1. indium(III) telluride (Imm2): hybrid DFT (HSE06) calculated E_gap 0.91 eV [measured: In2Te3 (F-43m): band gap = 1.2 eV]